DFT results

Within ωB97X-D3(BJ), gaseous TeO2Cl2⁺ (doublet, cation of: dichlorodioxotellurium) is found to have an O-Te-O bond angle of 110 °.